## gaseous Mo(CO)5⁺, cation of: pentacarbonylmolybdenum
ωB97M-V//ωB97X-D3(BJ) results
GS spin multiplicity: 2

## Ag substituting for Si at the (011) twin boundary in C54 TiSi2, one solute atom per 1.13 nm², with a the shortest axis and c the longest
DFT (PBEsol) results
remark: not checked against measurements
E_seg at the most stable segregation site, relative to a substitutional site in bulk TiSi2 (negative if bound): -0.36 eV

## isolated Ar⁰–V⁰ atom pair, most stable electronic state found
scalar-relativistic r2SCAN results
energy of the next electron configuration found above the lowest at 2.6 Å separation: 0.19 eV
energy of the next electron configuration found above the lowest at 2.8 Å separation: 0.13 eV

## *CNH → *CN + *H on the Al/Sc-terminated Al3Sc(111) facet
rev-vdW-DF2 results
remark: this method missed its lab check
activation energy from the adsorbed reactant: 0.96 eV